DFT results

Compound; Space group; Method; Result
ordered SrS0.75Se0.25; Pm-3m; PBEsol+D3(BJ); computed band gap 2.31 eV
Zr2NbVN4; Pmm2; PET-OMat-S (machine-learned potential); energy of formation -1.33 eV per atom